Computed values

When Ba<sub>2</sub>Ga [I4/mmm] is calculated with PET-MAD-S 1.6 (machine-learned potential), the isotropic shear modulus μ (Hill approximation) is 8.92 GPa, the Young's modulus E in the Hill approximation is 21.52 GPa, the elastic constant C<sub>11</sub> is 43.20 GPa, the elastic constant C<sub>12</sub> is 2.70 GPa, the elastic constant C<sub>13</sub> is 8.10 GPa and the elastic constant C<sub>33</sub> is 9.76 GPa.

When Cs2SiS3 [C2/m] (-2.25% uniaxial strain along [010]) is calculated with r2SCAN, the strain energy E<sub>s</sub> is 1.878 meV per atom and the uniaxial tensile stress (negative in compression) is -0.820 GPa.

We ran rigid-ion Morse (force field) on SrCa<sub>5</sub>O<sub>6</sub> [C2/m] (-1.5% biaxial strain in the (001) plane, other dimensions held) and found that its strain energy E<sub>s</sub> is 5.133 meV per atom and its mean in-plane stress (negative in compression) is -4.021 GPa.

When CuAsTe [P-3m1] is calculated with HISS+SOC, the DOS near E<sub>F</sub> (about ±0.2 eV) is 0.241 states/eV per atom.